Calculated properties

Formula & Symmetry & System & Method & Remark & γ_surf [J/m2] \\
\hline
RuCoSi2 & P4/mmm & (110) surface, 8.2 Å film & GGA-PBEsol & doubtful: it includes the strain energy of another functional's geometry & 1.4 \\
orthorhombic Co4 Ni1 Rh2 & Imm2, orthorhombic & (1 0 0) face, 6.5 Å thick layer & GGA-PBE & - & 2.2 \\
Ag2S & Cmcm & (100) surface, 4.6 Å film & GGA-PBE & doubtful: it includes the strain energy of another functional's geometry & 0.2 \\
rhombohedral Co1 Rh1 & R-3m, rhombohedral & (10-10) face, 5.3 Å thick layer & PET-OMat-S (machine-learned potential) & - & 2.2 \\
Ti3CN2 & Immm & (010) surface, 4.2 Å film & DFT-LDA & doubtful: it includes the strain energy of another functional's geometry & 1.9 \\
chalcopyrite copper aluminium ditelluride & - & (1 1 0) face, 4.2 Å thick layer & CHGNet 0.3.0 (machine-learned potential) & - & 0.2 \\
CaC2-I & I4/mmm & (110) surface, 13.5 Å film & PBEsol+D3 & doubtful: it includes the strain energy of another functional's geometry & 0.6 \\
Co2GaSn & P4/mmm & (110) surface, 4.3 Å film & GGA-PBE & - & 1.0 \\